Formula  Functional  Remark  Thickness increase [Å]  ΔE per cation vs. crystalline oxide [eV]
amorphous SiO2/HfO2 with an oxide layer of 75% P and 25% Al  DFT-r2SCAN  a learned potential made the glass  3.42  -0.634